{"compound": "Ca6Al2O", "space_group": "C2/m, no. 12", "method": "r2SCAN", "density of states within about 0.4 eV of the Fermi level [states/eV per atom]": 0.710}
{"compound": "MoAl4", "space_group": "Cm, no. 8", "system": "substitutional Sn impurity at the Al site (site 6 of 7), 1-in-24 replacement", "method": "r2SCAN+D3(BJ)-ATM+SOC", "density of states within about 0.4 eV of the Fermi level [states/eV per atom]": 0.276}